First-principles data

DFT (r2SCAN) run on yttrium niobate (YNbO4) (P2/c), (0 0 1) slab, 10.6 Å thick film (remark: doubtful: it includes the strain energy of another functional's geometry) finished: surface energy = 1.09 J/m^2
PET-OMat-S (machine-learned potential) run on TiPtSi (Pnma), (0 0 1) slab, 3.7 Å thick film finished: surface energy = 1.96 J/m^2
MACE-MPA-0 (machine-learned potential) run on InNbO4 (P2/c), (001) surface, 5.2 Å film finished: surface energy = 0.96 J/m^2
DFT (PBE) run on In4AlP3As2 (R3m), (11-20) slab, 8.2 Å thick film (remark: doubtful: it includes the strain energy of another functional's geometry) finished: surface energy = 0.53 J/m^2
PET-OMat-S (machine-learned potential) run on CoNiGe2 (Pmn21), (0 1 0) slab, 5.3 Å thick film finished: surface energy = 1.85 J/m^2
DFT (PBE) run on KNaTe (Pnma), (0 0 1) slab, 4.7 Å thick film finished: surface energy = 0.21 J/m^2
r2SCAN+D4 run on LiIn (Pm-3m), (1 1 0) slab, 18.9 Å thick film (remark: doubtful: it includes the strain energy of another functional's geometry) finished: surface energy = 0.49 J/m^2
DFT (PBEsol) run on CsCNO (Pnma), (1 0 0) slab, 7.8 Å thick film finished: surface energy = 0.09 J/m^2
DFT-LDA run on wurtzite MgTe (P63mc), (11-20) surface, 6.8 Å film (remark: doubtful: it includes the strain energy of another functional's geometry) finished: surface energy = 0.45 J/m^2
DFT (PBE) run on B2 ruthenium aluminide, (1 1 0) slab, 6.4 Å thick film finished: surface energy = 2.22 J/m^2
SevenNet-l3i5+D3(BJ) (machine-learned potential) run on Ruddlesden-Popper barium orthoplumbate (I4/mmm), (0 0 1) slab, 6.7 Å thick film finished: surface energy = 0.70 J/m^2
DFT (PBE) run on β-Si3N4 (P63/m), (0001) surface, 4.4 Å film (remark: doubtful: it includes the strain energy of another functional's geometry) finished: surface energy = 2.81 J/m^2; vs experiment: Si3N4 (phase not stated): mean surface energy = 1.8 J/m² (clean powder surface)
SevenNet-l3i5+D3(BJ) (machine-learned potential) run on carobbiite (potassium fluoride), (0 0 1) slab, 16.3 Å thick film finished: surface energy = 0.34 J/m^2
PBE+U run on TiO2(B) (C2/m), (100) surface, 11.6 Å film finished: surface energy = 0.80 J/m^2; vs experiment: TiO2 (rutile, P42/mnm): mean surface energy = 2.2 J/m² (anhydrous surface)
PET-MAD-S 1.6 (machine-learned potential) run on Ca2SbCl (P3m1), (11-20) surface, 4.6 Å film finished: surface energy = 0.45 J/m^2
PET-OMat-S (machine-learned potential) run on TiPdSi2 (Pmc21), (0 1 0) slab, 9.5 Å thick film finished: surface energy = 1.28 J/m^2
SCAN run on wurtzite AlN (P63mc), (10-10) surface, 13.5 Å film (remark: doubtful: it includes the strain energy of another functional's geometry) finished: surface energy = 2.43 J/m^2
DFT (r2SCAN) run on Al2PAs (R3m), (11-20) surface, 7.9 Å film (remark: doubtful: it includes the strain energy of another functional's geometry) finished: surface energy = 0.92 J/m^2
DFT (PBEsol) run on Mn2IrAu (P4/mmm), (1 1 0) slab, 7.9 Å thick film (remark: not the ground state) finished: surface energy = 2.09 J/m^2
DFT (PBE) run on Li2AgBr3 (C2/m), (0 1 0) slab, 6.0 Å thick film finished: surface energy = 0.23 J/m^2
PET-OMat-S (machine-learned potential) run on Ga3Al2As5 (R3m), (11-20) slab, 6.0 Å thick film finished: surface energy = 0.65 J/m^2
EAM (force field) run on CoAg2Cu (P4mm), (1 1 0) slab, 3.8 Å thick film finished: surface energy = 1.29 J/m^2
DFT (r2SCAN) run on Al2CS (R3m), (11-20) slab, 6.9 Å thick film (remark: doubtful: it includes the strain energy of another functional's geometry) finished: surface energy = 1.32 J/m^2
DFT (PBEsol) run on Ti2N2O (Cmc21), (0 1 0) slab, 9.0 Å thick film finished: surface energy = 1.42 J/m^2